According to r²SCAN+rVV10, a surface Ti atom (bonded to H and 8 Si, and to Si of the adsorbate; 0.1 Å below the adsorbate-free surface's top heavy atom) beside intact adsorbed SiH2(NHtBu)2 on TiSi2(001) (Strukturbericht C54, clean surface) (areal coverage of 0.64 per square nanometer) (remark: the thin slab distorts; the surface is metastable, as it has a lower form; at best metastable, as a reacted form is lower) has a Ti-H bond distance of 1.94 angstrom, a shortest Ti-Si bond distance of 2.51 angstrom, a maximum Ti–Si bond length of 2.85 angstrom and a titanium–silicon bond distance to the adsorbate of 2.87 angstrom.